Simulation summary

1. RuPtCuAl (space group F-43m): HSEsol (remark: doubtful) volume 14 Å³ per atom
2. ordered Pd₂Ge₀.₅Si₀.₅ (space group P4/mmm, #123): PBEsol+SOC theoretical band gap 0.0 eV